## TaN (space group #187), Cd diffusion via vacancies, on Ta's site, paired with a vacancy of Ta
optB86b-vdW on r²SCAN geometries results
remark: not checked against measurements; activation energies built on it missed their lab check
migration barrier (within the (001) plane): 3.57 eV
upper bound on the migration barrier (in all three dimensions): 4.22 eV
top of the highest hop in which the guest moves (above the lowest guest-vacancy pair): 1.53 eV

## diffusion of the pair of substitutional Cl and a vacancy on Al sites along the Σ11 (113)[1-10] symmetric tilt grain boundary in L12 Al3Sc
DFT (PBEsol) results
remark: not checked against measurements; a lower path may exist
migration barrier (along [1-10]): 1.70 eV
migration barrier (along [33-2]): 1.92 eV
migration barrier in the easiest direction minus the bulk's: 0.19 eV
migration barrier in the easiest direction minus the bulk's, plus the segregation energy: -0.71 eV

## RuSi (space group Pm-3m), Ti migration by the interstitial mechanism
DFT (r2SCAN) results
remark: not checked against measurements
migration barrier (in all three dimensions): 2.39 eV
solution energy at the highest saddle (against bulk Ti): 7.90 eV
energy of the true interstitial above the lowest form, where it takes a host atom's site: 1.93 eV
migration barrier as a true interstitial, never resting on a host atom's site: 0.71 eV

## diffusion of the pair of substitutional W and a vacancy on Si sites along the (211) twin boundary in C11b MoSi2
RPBE results
remark: not checked against measurements
migration barrier (along [1-20]): 2.77 eV
migration barrier (along [21-5]): 3.31 eV
migration barrier in the easiest direction minus the bulk's: 1.74 eV

## alpha-Ta, vacancy-assisted diffusion of substitutional In on Ta sites, path: the lowest for long-range travel
DFT (PBEsol) results
migration barrier: 0.95 eV

## diffusion of the substitutional Cl–Al-vacancy pair along the Σ3 (111)[1-10] STGB of CsCl-type IrAl
DFT (PBEsol) results
remark: not checked against measurements
migration barrier (along [1-10]): 1.50 eV
migration barrier (along [11-2]): 1.50 eV
migration barrier in the easiest direction minus the bulk's: -0.81 eV
migration barrier in the easiest direction minus the bulk's, plus the segregation energy: -0.73 eV

## NbC (space group #225), Bi diffusion via vacancies, on C's site, paired with a vacancy of C
optB86b-vdW on r²SCAN geometries results
remark: not checked against measurements; activation energies built on it missed their lab check
migration barrier (in all three dimensions): 3.52 eV
top of the highest hop in which the guest moves (above the lowest guest-vacancy pair): 2.99 eV

## face-centered cubic Pt, vacancy-assisted diffusion of substitutional Ge on Pt sites, path: the lowest for long-range travel
RPBE results
migration barrier: 0.75 eV